compound	space group	method	result
RaPH	R3m	r²SCAN+rVV10	Ra RMS displacement per axis at 298 K 0.117 Å; P RMS displacement per axis at 298 K 0.125 Å; H RMS displacement per axis at 298 K 0.204 Å
YRhF6	R-3	DFT (r2SCAN)	Y RMS displacement per axis at 298 K 0.096 Å; Rh RMS displacement per axis at 298 K 0.084 Å; F RMS displacement per axis at 298 K 0.131 Å